Calculated properties

adsorbed SiF4 on hydroxylated alpha-Al2O3(0001), 15.3 bridging OH/nm², adsorbed as the whole molecule, 0.73 per square nanometre
functional: r2SCAN+rVV10
remark: not checked against measurements; a bond of the surface opens
adsorption energy, negative when adsorption is favourable: -0.79 eV

methylated silica glass (SiCOH) with equal numbers of methyl groups and Si atoms (simulation cell Si22C22O33H66), one triplet O2 molecule
functional: r2SCAN on r2SCAN+rVV10 geometries
remark: not checked against measurements; the glass is a bond-switching model; the search can miss sites where the gas takes an electron or reacts; in some cells a lower path may be missing, or what the saddle joins is unconfirmed, or the barrier is only a lower bound for its path, or the top is approximate, as no saddle converged, or the gas only turns or shifts at the saddle, or one of the path's saddles is unconfirmed, so the barrier may be too low
median percolation barrier for permeation through 5 glass cells, each measured from the free gas: 0.27 eV
median migration energy Em of 5 model cells (deepest site to the peak of the lowest-barrier path across the glass): 0.32 eV

gas-phase reaction Fe(dmp)2 → Fe(dmp) + dmp, dmp: 3-dimethylaminopropyl
functional: a collision-limit estimate on ωB97M-V//PBE0-D3(BJ)
remark: not checked against measurements; a ground state's spin is unsure; spin-contaminated
log10(k∞,max/s⁻¹) at 200 °C: -14.7
log10(k∞,max/s⁻¹) at 300 °C: -8.3
log10(k∞,max/s⁻¹) at 400 °C: -3.9

bare W(110), reaction SiH2(NEt2)2 → SiH2(NEt2)* + NEt2* (SiH2(NEt2)2 = bis(diethylamino)silane), 1.13 nm² cell, gas at 10 Pa
functional: transition-state theory on optB88-vdW//r2SCAN+rVV10
remark: r2SCAN+rVV10 missed its lab check on sticking probabilities; crowded by its periodic images; the product can fall back, so it assumes a further step that takes 1 s; with estimated vibrations
log10(net TOF / s⁻¹) at 150 °C, without competing reactions: -2.4
log10(net TOF / s⁻¹) at 250 °C, without competing reactions: -1.9
log10(net TOF / s⁻¹) at 350 °C, without competing reactions: -1.6
log10(net TOF / s⁻¹) at 450 °C, without competing reactions: -1.4

Σ3 [1-10] (55-1)/(117) asymmetric tilt boundary in CsCl-type NiAl
functional: DFT-r2SCAN
remark: a lower structure may exist
largest cavity radius, center to nearest nucleus: 2.03 Å

Cu2O(100) with 5.6 bridging OH per nm² (a model of copper's native oxide), reaction C5H7O2* + H2O → Hacac + OH* at a full inhibitor layer of acetylacetone (enol) (bound by Hacac + OH* → C5H7O2* + H2O; 2.8 per nm²), 1.43 nm² cell
functional: rev-vdW-DF2//r2SCAN+rVV10
remark: r2SCAN+rVV10 missed its lab check on layers' densities and losses; a higher saddle may lie on the way; the saddle covers only part of the step; the top comes before the co-reactant splits
barrier height measured from the adsorbed state: 0.91 eV
ETS − E(separated reactants): 0.48 eV

wurtzite Al0.75Sc0.25N(0001) film sandwiched between Ta-terminated TaN(111) electrodes under short-circuit conditions, thickness = 8 cation planes, lower-concentration cation in ordered zigzag chains, misfit strain applied to the rock-salt TaN electrodes, abrupt interfaces and a single domain assumed
functional: PBEsol with a finer k-mesh on r2SCAN+rVV10 geometries
remark: the same calculation in HSE06 missed its lab check; an electrode reconstructed
EC − EF at the interface that the polarisation points away from: 1.22 eV
electron Schottky barrier height with polarization pointing toward the interface: 1.42 eV
p-type SBH (polarization away from the interface): 2.35 eV
p-type SBH (polarization into the interface): 2.16 eV

polar orthorhombic (Pca21) ZrO2 with Al on 3.12% of the cation sites and Ta on 3.12% of the cation sites, stress-free, one quasi-random Zr30AlTaO64 cell
functional: r2SCAN+rVV10
remark: not checked against measurements
ε∞ (mean): 5.04

CH2NH2* dissociation to CH2NH* + H* on the CoSi2(110) surface exposing both Co and Si
functional: r2SCAN+rVV10//rev-vdW-DF2
remark: the same calculation in rev-vdW-DF2 missed its lab check
forward activation barrier from the adsorbed reactant: 0.87 eV

diffusion of the Co self-interstitial along the coincidence interface of B20 CoSi(001) with Ti-terminated TiN(111), 6:15 heterointerface supercell, azimuthal angle 0°, misfit strain of 1.5% and -2.4% accommodated in TiN
functional: DFT-r2SCAN
remark: this method missed its lab check; an idealized interface; the defect's lowest form includes an antisite, and might come apart; the host has moments that may be an artifact; not relaxed in its magnetic state; the interface was relaxed in a higher electronic state
E_segr vs the same defect in bulk CoSi (<0 = bound): -3.17 eV

InGaZnO4 (amorphous, low density, 5.24 g/cm³), Ga atom (bonded to 4 O at 1.79 to 1.89 Å), sample 8, generated by quenching, no defect introduced
functional: DFT-r2SCAN
remark: such values missed their lab check; a learned potential made the glass
C_Q(⁷¹Ga): 18.4 MHz
electric field gradient asymmetry parameter: 0.78

Pt(111) (clean surface), reaction [C6H15O3Si]* + MoO2Cl2 → Cl* + [C6H15O3Si]MoO2Cl* at a full inhibitor layer of trimethoxy(propyl)silane (bound by Si(nPr)(OMe)3 → SiC6H15O3* + ½ H2; 1.8 per nm²), 1.67 nm² surface unit cell
functional: optB88-vdW//r2SCAN+rVV10
remark: not checked against measurements; the top may be a constrained point on the way into the layer
ETS − E(separated reactants): -0.31 eV

gas-phase abstraction Mo(PhEt)2 + OH → Mo(cyclo[C(CHCH3)CHCHCHCHCH])(PhEt) + H2O, PhEt: ethylbenzene
functional: PBE0-D3(BJ)//ωB97X-D3(BJ)
remark: the same calculation in ωB97M-V missed its lab check on transition metals' reaction enthalpies
ΔrH(298 K): -125.7 kJ/mol

gaseous ZrF(OH)2, name: fluorodihydroxozirconium
functional: ωB97X-D3(BJ)
internuclear separation R(Zr–F): 1.932 Å
zirconium–oxygen distance (centre to ligand): 1.927 Å
F–Zr–O valence angle: 119 degrees
θ_O-Zr-O: 122 degrees

the gas-phase dissociative ionization e⁻ + InHI2 → InHI + I⁺ + 2 e⁻
functional: CCSD(T)//ωB97X-D3(BJ)
remark: not checked against measurements
thermodynamic threshold energy at 0 K: 13.03 eV

surface step MoO2Br2* + Al* → MoO2Br* + AlBr* on the (110) face of molybdenum
functional: optB88-vdW//rev-vdW-DF2
remark: the same calculation in rev-vdW-DF2 missed its lab check; close to its periodic image, so may depend on the cell's size
reaction barrier referenced to the separately adsorbed reactants: 0.88 eV

H interstitial in amorphous Ga-Zn-O (Ga:Zn = 5:1)
functional: DFT-HSE06
remark: a learned potential made the glass; not checked against measurements; some of its traps are shallow in r2SCAN, and may ionise in a larger cell
std. dev. across sites of the relative energy of OH with two neighboring trapped electrons vs. the hydride (charge -1): 0.32 eV

gas-phase ion-pair dissociation e⁻ + CHF2Br → CHFBr⁺ + F⁻ + e⁻
functional: B2GP-PLYP-D3(BJ)//ωB97X-D3(BJ)
remark: not checked against measurements
thermodynamic threshold energy at 0 K: 9.87 eV

Ru(0001) at a terrace loading of 1.0 F/nm², etch step *RuF5 + *F → RuF6(g) (the Ru is an adatom, and takes F from the terrace), surface unit cell of 1.01 nm²
functional: rev-vdW-DF2//r2SCAN+rVV10
remark: not checked against measurements
reaction energy, final state the adsorbed product in its most stable form found: 1.40 eV

gas-phase reaction BCl2(NEt2) → BHCl2 + EtN=CHMe
functional: r2SCAN-D4//PBE0-D3(BJ)
remark: not checked against measurements
ΔH_rxn at 298 K: 210.7 kJ/mol

amorphous HfO2 with 6.7 OH/nm², reaction HfCl4 → HfCl3* + Cl* at a full inhibitor layer of 2,2,6,6-tetramethyl-3,5-heptanedione (enol) (bound by Hthd + OH* → C11H19O2* + H2O; 1.7 per nm²), 1.19 nm² surface unit cell
functional: ωB97M-V//r2SCAN+rVV10
remark: not checked against measurements; in the adsorbed product the ligand only bridges to the surface; one patch of a glass that a learned potential made
ΔEr for forming the adsorbed products from the non-interacting reactants: -0.87 eV

indium(III) phosphide (InP) (space group F-43m, no. 216), (110) antiphase boundary, translated parallel to the fault from the ideal position, 10×10²⁰ conduction electrons per cm³
functional: PBEsol on r2SCAN geometries
remark: not checked against measurements
planar fault energy: 342 mJ/m²

gaseous AlCl2(NEt2), name: dichloro(diethylamido)aluminium
functional: binary-encounter-Bethe (BEB) theory on Hartree-Fock orbitals with an ωB97M-V threshold
remark: not checked against measurements
Maxwellian electron-impact ionization rate coefficient at Te = 2 eV: 4.2e-16 m³/s
Maxwellian electron-impact ionization rate coefficient at Te = 3 eV: 3.5e-15 m³/s
Maxwellian electron-impact ionization rate coefficient at Te = 5 eV: 2.5e-14 m³/s
Maxwellian electron-impact ionization rate coefficient at Te = 10 eV: 1.4e-13 m³/s

transition state for diffusion of C into the Ru/Si-terminated CsCl-type RuSi(110) surface, carbon coverage 1.4 nm⁻², connecting the most favorable sites on the surface and at most 2.15 Å beneath it
functional: rev-vdW-DF2
Δz of C from the topmost clean-surface atoms (positive outward): -0.28 Å
closest carbon–silicon contact distance: 1.83 Å
closest carbon–ruthenium contact distance: 2.00 Å
Bader charge on C: -1.18 e

NH3-induced splitting of SiF3-OSiH3 (SiO2 model cluster) at its Si–O bond under aqueous conditions, associative pathway, 3 additional explicit waters, etchant concentration 1 mol/L
functional: PBE0-D3(BJ)/SMD//B3LYP-D4
remark: this method missed its lab check
ΔG_TS4 relative to the sum of the isolated reactants (Si-O scission, T = 25 °C): 26.0 kJ/mol
relative Gibbs energy of the post-reaction complex (25 °C, separated reactants as zero): 4.6 kJ/mol

amorphous 1:1:2 indium-gallium-zinc oxide, Ga atom (bonded to 5 O; to 4 O without the defect; 3.80 Å from the defect) at an O vacancy (charge 0; the missing O was bonded to 2 Ga and 1 Zn; nearest metals Ga at 1.5 Å, Ga at 1.8 Å, Ga at 3.2 Å, Zn at 3.3 Å and Zn at 3.4 Å)
functional: DFT-r2SCAN
remark: such values missed their lab check; a learned potential made the glass; includes a lasting rearrangement of the glass
C_Q(⁷¹Ga): 12.9 MHz
electric field gradient asymmetry parameter: 0.38

(CH3)3CN/t-WSi2(112), Si-terminated surface, 1.66 nm² surface supercell
functional: rev-vdW-DF2
remark: not checked against measurements; the surface itself rearranges
average formation energy ΔE_form per adsorbed species at 3.6 adsorbates/nm², with gaseous CH4, NH3 and H2 as references: 2.22 eV

La-doped m-ZrO2 (space group P21/c), 6.25 cat.% La, with 1.56% compensating and 3.12% uncompensated vacancies on the O sites, unstressed, disorder represented by a single Zr30La2O61 quasirandom cell
functional: r2SCAN+rVV10
average Born effective charge of La: 4.04 e
average Born effective charge of Zr: 5.20 e
average Born effective charge of O: -2.69 e

diamond(100) slab with H surface coverage of 2.0 atoms per square nanometre, built from the bare (2×1) surface with symmetric dimers, reaction 1/2 H2(g) → H(surface), surface unit cell of 1.01 nm²
functional: RPBE//r2SCAN+rVV10
remark: r2SCAN+rVV10 missed its lab check on metals; r2SCAN+rVV10's magnetism here may be an artefact
mean ΔE_rxn from zero up to this coverage: -1.88 eV

Hf0.25Zr0.75O2:Ge (Pca2₁, Ge on 3.12% of cation sites), stress-free, one Zr24Hf7GeO64 SQS, monodomain, 1 = long axis, 3 = polarization direction with fluorite as the nonpolar reference
functional: r2SCAN+rVV10
remark: not checked against measurements
piezoelectric modulus d33: -2.5 pm/V
piezoelectric modulus d31: -3.7 pm/V
piezoelectric modulus d32: -2.7 pm/V
piezoelectric modulus d15: -3.8 pm/V
piezoelectric modulus d24: 9.1 pm/V
d33,f piezo coefficient of a clamped thin film (c-axis direction): -4.37 pm/V

SiCH2CHCH2 on Ni/Si-terminated NiSi(111)
functional: optB88-vdW//rev-vdW-DF2
remark: the same calculation in rev-vdW-DF2 missed its lab check; a pose that displaces a surface atom is lower
ΔE_form with CH4, SiH4 and H2 gases as the energy reference: 1.53 eV

germanium (Ge) (space group Fd-3m, no. 227), Ni interstitial at the (111) intrinsic stacking fault, defect charge 0, most favorable bulk site taken as zero
functional: PBEsol on rescaled r2SCAN geometries (VASP)
remark: not checked against measurements
site energy at 0.0 Å from the fault center with 6 Ge neighbors: -0.203 eV